DFT results

Q: What does PBEsol on r2SCAN geometries give for Cu substituting for Au at the unstable stacking fault for 1/6[11-2] slip on (111) in cubic Au (space group Fm-3m, #225) (remark: not checked against measurements)?
A: The segregation energy at the site closest to the fault plane (negative = bound) is 0.051 eV and the segregation energy at the lowest-energy site near the fault (negative = bound) is 0.000 eV.

Task: estimate the PBEsol on r2SCAN geometries result for magnesium on a copper site at a coherent twin boundary (CTB) on (111) in cubic Cu (space group Fm-3m, #225) (remark: not checked against measurements).
Answer: segregation energy at the site closest to the fault plane (negative = bound) -0.029 eV